Zr2Hf3 (R-3m) was studied in GGA-PBEsol, where its mass density equals 11.10 g/cm^3, its mean nearest-neighbor separation equals 2.974 Å, its a-axis length equals 4.943 Å, its unit-cell edge length c equals 15.23 Å and its mean distance d_avg of the 14 nearest atoms from the Hf site equals 3.229 Å.